Sc3AlO6 (No. 36) | DFT (r2SCAN) (remark: signs depend on the cell's orientation) | electro-optic coefficient r33: 1.89 pm/V | electro-optic coefficient r23: -0.87 pm/V | electro-optic coefficient r51: -0.78 pm/V | electro-optic coefficient r13: -0.51 pm/V | electro-optic coefficient r42: -0.15 pm/V
GaP3O9 (Cc) | DFT (r2SCAN) (remark: signs depend on the cell's orientation) | electro-optic coefficient r23: 0.57 pm/V | electro-optic coefficient r42: 0.38 pm/V | electro-optic coefficient r21: 0.29 pm/V | electro-optic coefficient r11: 0.29 pm/V | electro-optic coefficient r33: -0.11 pm/V | electro-optic coefficient r51: -0.11 pm/V
4H-cadmium(II) bromide | r²SCAN and r²SCAN+rVV10 (remark: signs depend on the cell's orientation) | electro-optic coefficient r33: 0.25 pm/V | electro-optic coefficient r51: 0.24 pm/V | electro-optic coefficient r13: 0.16 pm/V
stibiocolumbite (NbSbO4) | DFT (r2SCAN) (remark: signs depend on the cell's orientation) | electro-optic coefficient r13: 15.7 pm/V | electro-optic coefficient r23: -13.1 pm/V | electro-optic coefficient r33: -12.0 pm/V | electro-optic coefficient r51: 5.03 pm/V | electro-optic coefficient r42: -1.75 pm/V